{"formula": "gas-phase ligand exchange between ZnCl2 and SiH2Cl2 to form ZnHCl and SiHCl3", "xc": "transition-state theory with Eckart tunneling on CCSD(T)//ωB97X-D3(BJ)", "remark": "not checked against measurements; its basis overbinds saddles with such heavy atoms, so the barrier is probably too low", "log10 of the high-pressure-limit rate constant (cm³ molecule⁻¹ s⁻¹) at 100 °C": -25.6, "log10 of the high-pressure-limit rate constant (cm³ molecule⁻¹ s⁻¹) at 200 °C": -23.1, "log10 of the high-pressure-limit rate constant (cm³ molecule⁻¹ s⁻¹) at 300 °C": -21.5, "log10 of the high-pressure-limit rate constant (cm³ molecule⁻¹ s⁻¹) at 400 °C": -20.3}
{"formula": "the gas-phase silylation Ga(C2H5)3 + SiH4 → Ga(C2H5)2(SiH3) + C2H6", "xc": "transition-state theory with Eckart tunneling on PW6B95-D3(BJ)//ωB97X-D3(BJ)", "remark": "not checked against measurements", "log10 of the high-pressure-limit rate constant (cm³ molecule⁻¹ s⁻¹) at 100 °C": -30.4, "log10 of the high-pressure-limit rate constant (cm³ molecule⁻¹ s⁻¹) at 200 °C": -26.8, "log10 of the high-pressure-limit rate constant (cm³ molecule⁻¹ s⁻¹) at 300 °C": -24.4, "log10 of the high-pressure-limit rate constant (cm³ molecule⁻¹ s⁻¹) at 400 °C": -22.7}
{"formula": "vapor-phase abstraction reaction of ZnCl2 with hydrogen atoms producing ZnCl and HCl", "xc": "transition-state theory with Eckart tunneling on PBE0-D3(BJ)//ωB97X-D3(BJ)", "log10 of the high-pressure-limit rate constant (cm³ molecule⁻¹ s⁻¹) at 100 °C": -12.3, "log10 of the high-pressure-limit rate constant (cm³ molecule⁻¹ s⁻¹) at 200 °C": -11.7, "log10 of the high-pressure-limit rate constant (cm³ molecule⁻¹ s⁻¹) at 300 °C": -11.3, "log10 of the high-pressure-limit rate constant (cm³ molecule⁻¹ s⁻¹) at 400 °C": -11.0}
{"formula": "gas-phase reaction Hf(CH3)2Cp2 + cyclo[CH2SiH2CH2SiH2] → Hf(CH2SiH2CH2SiH2CH3)(CH3)Cp2", "case": "second reactant: a molecular model of a carbosilane ring of two Si; surface modeled: a low-k organosilicate", "xc": "transition-state theory with Eckart tunneling on PBE0-D3(BJ)//ωB97X-D3(BJ)", "remark": "not checked against measurements; another of the model's groups binds in the highest saddle, which may lie too low", "log10 of the high-pressure-limit rate constant (cm³ molecule⁻¹ s⁻¹) at 100 °C": -38.3, "log10 of the high-pressure-limit rate constant (cm³ molecule⁻¹ s⁻¹) at 200 °C": -33.9, "log10 of the high-pressure-limit rate constant (cm³ molecule⁻¹ s⁻¹) at 300 °C": -31.0, "log10 of the high-pressure-limit rate constant (cm³ molecule⁻¹ s⁻¹) at 400 °C": -29.0}
{"formula": "gas-phase oxidative addition of NH3 to Co(CO)2(NO) to form CoH(NH2)(CO)2(NO)", "xc": "transition-state theory with Eckart tunneling on ωB97M-V//ωB97X-D3(BJ)", "remark": "this method missed its lab check on rates; spin-contaminated; may be far slower at low pressure", "log10 of the high-pressure-limit rate constant (cm³ molecule⁻¹ s⁻¹) at 100 °C": -33.4, "log10 of the high-pressure-limit rate constant (cm³ molecule⁻¹ s⁻¹) at 200 °C": -29.1, "log10 of the high-pressure-limit rate constant (cm³ molecule⁻¹ s⁻¹) at 300 °C": -26.3, "log10 of the high-pressure-limit rate constant (cm³ molecule⁻¹ s⁻¹) at 400 °C": -24.2}
{"formula": "gas-phase reaction HfCpCl3 + Si(OH)(OSiH3)3 → HfCp(OH)Cl2 + SiCl(OSiH3)3", "case": "second reactant: a molecular model of a lone silanol; surface modeled: silica", "xc": "transition-state theory with Eckart tunneling on PBE0-D3(BJ)//ωB97X-D3(BJ)", "remark": "not checked against measurements; another of the model's groups binds in the highest saddle, which may lie too low", "log10 of the high-pressure-limit rate constant (cm³ molecule⁻¹ s⁻¹) at 100 °C": -24.7, "log10 of the high-pressure-limit rate constant (cm³ molecule⁻¹ s⁻¹) at 200 °C": -23.5, "log10 of the high-pressure-limit rate constant (cm³ molecule⁻¹ s⁻¹) at 300 °C": -22.6, "log10 of the high-pressure-limit rate constant (cm³ molecule⁻¹ s⁻¹) at 400 °C": -22.0}
{"formula": "gas-phase abstraction reaction of RhCl(CO)2 with SiH3 to give Rh(CO)2 and SiH3Cl", "xc": "transition-state theory with Eckart tunneling on ωB97M-V//ωB97X-D3(BJ)", "remark": "not checked against measurements; in ωB97M-V at 300 °C it's limited by collisions, so only an upper bound; overstated, as the saddle lies below the reactants", "log10 of the high-pressure-limit rate constant (cm³ molecule⁻¹ s⁻¹) at 100 °C": -9.4, "log10 of the high-pressure-limit rate constant (cm³ molecule⁻¹ s⁻¹) at 200 °C": -9.3, "log10 of the high-pressure-limit rate constant (cm³ molecule⁻¹ s⁻¹) at 300 °C": -9.3, "log10 of the high-pressure-limit rate constant (cm³ molecule⁻¹ s⁻¹) at 400 °C": -9.2}
{"formula": "gas-phase abstraction reaction of SiHCl3 with SiCl3 to give SiHCl2 and SiCl4", "xc": "transition-state theory with Eckart tunneling on CCSD(T)//ωB97X-D3(BJ)", "remark": "this method's rates of abstraction were about tenfold off measurements", "log10 of the high-pressure-limit rate constant (cm³ molecule⁻¹ s⁻¹) at 100 °C": -25.2, "log10 of the high-pressure-limit rate constant (cm³ molecule⁻¹ s⁻¹) at 200 °C": -22.9, "log10 of the high-pressure-limit rate constant (cm³ molecule⁻¹ s⁻¹) at 300 °C": -21.3, "log10 of the high-pressure-limit rate constant (cm³ molecule⁻¹ s⁻¹) at 400 °C": -20.2}
{"formula": "gas-phase ligand exchange between PtCl2(CO)2 and Al(CH3)3 to form Pt(CH3)Cl(CO)2 and Al(CH3)2Cl", "xc": "transition-state theory with Eckart tunneling on ωB97M-V//ωB97X-D3(BJ)", "remark": "not checked against measurements; overstated, as the saddle lies below the reactants", "log10 of the high-pressure-limit rate constant (cm³ molecule⁻¹ s⁻¹) at 100 °C": -15.5, "log10 of the high-pressure-limit rate constant (cm³ molecule⁻¹ s⁻¹) at 200 °C": -15.5, "log10 of the high-pressure-limit rate constant (cm³ molecule⁻¹ s⁻¹) at 300 °C": -15.4, "log10 of the high-pressure-limit rate constant (cm³ molecule⁻¹ s⁻¹) at 400 °C": -15.3}
{"formula": "gas-phase addition pathway from MoO2Cl2 + HCl to MoO(OH)Cl3", "xc": "transition-state theory with Eckart tunneling on CCSD(T)//ωB97X-D3(BJ)", "remark": "not checked against measurements; part of the path wasn't followed, so the barrier may be higher; may be far slower at low pressure; its basis overbinds saddles with such heavy atoms, so the barrier is probably too low", "log10 of the high-pressure-limit rate constant (cm³ molecule⁻¹ s⁻¹) at 100 °C": -23.5, "log10 of the high-pressure-limit rate constant (cm³ molecule⁻¹ s⁻¹) at 200 °C": -21.4, "log10 of the high-pressure-limit rate constant (cm³ molecule⁻¹ s⁻¹) at 300 °C": -20.0, "log10 of the high-pressure-limit rate constant (cm³ molecule⁻¹ s⁻¹) at 400 °C": -18.9}
{"formula": "gas-phase oxygen atom transfer reaction MoOF4 + CO → MoF4 + CO2", "xc": "transition-state theory with Eckart tunneling on r²SCAN-D4//ωB97X-D3(BJ)", "remark": "the same calculation in ωB97M-V missed its lab check on rates; spin-contaminated; part of the path wasn't followed, so the barrier may be higher; needs a change of spin, so may be far slower", "log10 of the singlet-channel high-pressure limiting rate coefficient in cm³ molecule⁻¹ s⁻¹ at 100 °C": -34.4, "log10 of the singlet-channel high-pressure limiting rate coefficient in cm³ molecule⁻¹ s⁻¹ at 200 °C": -29.8, "log10 of the singlet-channel high-pressure limiting rate coefficient in cm³ molecule⁻¹ s⁻¹ at 300 °C": -26.8, "log10 of the singlet-channel high-pressure limiting rate coefficient in cm³ molecule⁻¹ s⁻¹ at 400 °C": -24.6}
{"formula": "gas-phase ligand exchange Cu(iPr-amd) + Al(CH3)3 → Cu(CH3) + Al(iPr-amd)(CH3)2", "case": "iPr-amd: N,N'-diisopropylacetamidinate", "xc": "transition-state theory with Eckart tunneling on ωB97M-V//ωB97X-D3(BJ)", "remark": "not checked against measurements; in ωB97M-V at 300 °C it's limited by collisions, so only an upper bound; overstated, as the saddle lies below the reactants", "log10 of the high-pressure-limit rate constant (cm³ molecule⁻¹ s⁻¹) at 100 °C": -9.5, "log10 of the high-pressure-limit rate constant (cm³ molecule⁻¹ s⁻¹) at 200 °C": -9.5, "log10 of the high-pressure-limit rate constant (cm³ molecule⁻¹ s⁻¹) at 300 °C": -9.4, "log10 of the high-pressure-limit rate constant (cm³ molecule⁻¹ s⁻¹) at 400 °C": -9.4}